DFT results

Calculations on Fe interstitial migration in zirconium(IV) oxide (P2$_1$/c) (monoclinic, triply positive, unpaired electrons: 3) with HSE (remark: If the spin changes on the way, to 5 unpaired electrons, the barrier in r2SCAN could be as low as 2.87 eV; If the spin changes on the way, to 5 unpaired electrons, the barrier in HSE06 could be as low as 2.59 eV) yield a migration barrier (along [1 0 1]) of 2.95 eV.
Calculations on Pt interstitial migration in carborundum (4H, doubly positive) with r²SCAN (remark: this method missed its lab check) yield a migration barrier (within the (0 0 1) plane) of 1.91 eV.